Calculated properties

| Crystal | Method | Hirshfeld charge on the Si in the product [e] | Hirshfeld charge on the Ge in the product [e] |
|---|---|---|---|
| insertion channel of the gas-phase GeH2 + SiH2I2 reaction leading to GeH3SiHI2 | ωB97X-D3(BJ) | 0.16 | 0.18 |